PET-OMAD-S (machine-learned potential) gives rock-salt lithium bromide (space group No. 225) a G_VRH of 19.05 GPa, a polycrystalline Young's modulus (Hill) of 47.11 GPa, an elastic tensor component C11 of 53.89 GPa, an elastic tensor component C12 of 17.79 GPa, an elastic tensor component C44 of 19.74 GPa and a ν (Hill average) of 0.237. As measured, LiBr (Fm-3m) has a shear modulus of 14.7 GPa (rock salt, 300 K, Hill average of single-crystal elastic constants, ultrasonic pulse), a Young's modulus of 37.67 GPa (NaCl structure, polycrystal, 298 K, Voigt-Reuss-Hill average of single-crystal constants, from single-crystal elastic constants), a C11 of 39.4 GPa (single crystal, 298 K), a C12 of 18.9 GPa (NaCl type, single crystal, 300 K, adiabatic), a C44 of 19.1 GPa (single crystal, 298 K) and a Poisson's ratio of 0.259 (rock salt, 300 K, Hill average of single-crystal elastic constants, ultrasonic pulse).
MACE-MPA-0 (machine-learned potential) predicts that CuIrMg4Ge2 (space group No. 187) has a bulk elastic modulus of 79 GPa.